formula & symmetry & case & method & work function [eV] \\
\hline
Sc6IrAs2 & P-62m & (10-10) surface, 12.6 Å film & DFT (PBEsol) & 3.11 \\